crystal & symmetry & system & theory & ionization potential (IP) [eV] \\
\hline
SbS2 & C2/m & sheet, 1 layer & HSE06+D3 & 5.23 \\